DFT results

Q: What does r2SCAN meta-GGA give for a neutral Al vacancy (next to 1 As and 3 P) in rhombohedral Al2PAs (space group R3m, rhombohedral) (28-atom cell, chemical potentials of the pure elements)?
A: The formation energy E_f is 5.21 eV.